Simulation summary

## Sb₂SSeTe (#12), isolated sheet, 2-layer
DFT-LDA results
EA: 4.88 eV

## platinum disulfide (PtS$_2$), atomically thin sheet
LAK results
EA: 4.60 eV